| Crystal | Symmetry | Theory | Remark | Top optical phonon [cm-1] |
|---|---|---|---|---|
| TiPtSSe3 | P3m1 | rVV10 | without LO-TO splitting | 297 |